Calculated properties

Calculations on pyrrole adsorbed on OH-terminated amorphous SiO2 (4.1 OH nm⁻²) (1.45 nm² surface unit cell) with transition-state theory on rev-vdW-DF2//r2SCAN+rVV10 (remark: not checked against measurements; one patch of a glass that a learned potential made; the reference surface relaxed to a lower form; the slab has a lower form) yield a Arrhenius activation energy of molecular desorption (250 °C) of 0.75 eV, a log10 of the rate constant of molecular desorption in s⁻¹ (150 °C) of 7.3, a log10 of the rate constant of molecular desorption in s⁻¹ (250 °C) of 9.0, a log10 of the rate constant of molecular desorption in s⁻¹ (350 °C) of 10.1 and a log10 of the rate constant of molecular desorption in s⁻¹ (450 °C) of 11.0.